First-principles data

Q: What does PBEsol on HSE06 geometries give for a Si vacancy with added 2 H (charge -1; spin moment 1 μB; 2.1 Å into the 4H-SiC from the interface; nearest its centre are H at 0.9 Å, H at 0.9 Å and C at 1.8 Å) in a stack of SiO2 on 4H-SiC(11-20) (remark: atoms' shifts narrowly missed their lab check; one small model of the interface)?
A: The defect-induced ΔE_B(Si 2p) (initial state, one atom 3.2 Å from the defect center, highest of 3 distinct values there) is -0.54 eV, the O 1s ΔBE due to the defect (initial state, single atom, r = 3.3 Å from the defect centre) is -0.53 eV, the Si 2p ΔBE due to the defect (initial state, single atom, r = 3.3 Å from the defect centre) is -0.63 eV and the C 1s ΔBE due to the defect (initial state, single atom, r = 3.7 Å from the defect centre) is -0.45 eV.